Calculated properties

1. AbA–BcB–AbA–CaC–BcB–CaC-stacked 6-layer MoS$_{2}$ slab, stacking sequence read from the bottom up, capital letters denote anions: r²SCAN+rVV10 (remark: not checked against measurements) layer-layer binding energy per vdW interface 22.18 meV/Å²